DFT results

aqueous cleavage of the Si-H bond of Si(SiH3)3-H (a cluster model of silicon) by water (helped by F⁻), 3 additional explicit water molecules, 1 M etchant, associative mechanism by ωB97M-V/SMD//B3LYP-D4 (remark: this method missed its lab check; a lower path may exist) => contribution of the zero-point energy change to the free energy of activation at 25 °C -1.4 kJ mol⁻¹, thermal enthalpy contribution to the Gibbs free energy of activation at 25 °C 0.3 kJ mol⁻¹